Computed values

Within r2SCAN+rVV10, a free-standing (100) film of 6 cation layers cut from antipolar orthorhombic (Pbca) HfO2 (indexed on a 10.0 × 5.2 × 5.0 Å cell, with 2 HCl taken up on each face per 26 Å² cell) (remark: not checked against measurements; sensitive to the arrangement of H; the k-mesh can miss a band edge) is found to have a VBM depth below the mean vacuum level of the two faces of 8.02 eV, a χ (mean of both faces) of 3.87 eV and a calculated electronic band gap (counting any surface states) of 4.16 eV. a substrate-free ZrO2 film 10 cation layers thick, cut parallel to the (-101) plane of the monoclinic P21/c crystal (zero adsorbate coverage) was studied in one-shot HSE06 on r2SCAN+rVV10 orbitals and geometries (remark: not checked against measurements; the k-mesh can miss a band edge), where its VBM depth below the mean vacuum level of the two faces equals 7.39 eV, its χ (mean of both faces) equals 1.93 eV and its calculated electronic band gap (counting any surface states) equals 5.46 eV.